We ran r2SCAN on Bi5Pr3Zn [No. 193] (remark: 4f moments left out) and found that its magnetic moment is 0.00 μB per atom.
We ran r2SCAN on LiMnS2 [No. 141] and found that its largest atomic moment is 3.63 μB, its magnetisation is 0.00 T and its lead of parallel spins over the best other order is -58.5 meV per magnetic atom.
We ran r2SCAN on ZrReP [Pnma] and found that its density is 10.87 g/cm³, its energy above competing phases is 134 meV/atom, its cohesive energy is 6.44 eV/atom and its states at Fermi level is 0.43 per eV per atom.
We ran r2SCAN on Cs3ScF6 [R-3c] (metal: Li) and found that its reduction limit against Li is 0.48 V and its capacity for Li of the first step of reduction is 48 mAh/g.
We ran r2SCAN on C2TiV [No. 227] and found that its volume is 9.5 Å³ per atom.
When B5LiS2 [No. 97] is calculated with PBE, the shear modulus is 59 GPa and the Young's modulus is 152 GPa.
We ran r2SCANh on rubidium stannate (Rb2SnO3) [No. 63] and found that its formation energy is -1.74 eV per atom.
When N2NaTa [No. 166] is calculated with r2SCANh, the formation energy is -1.12 eV per atom.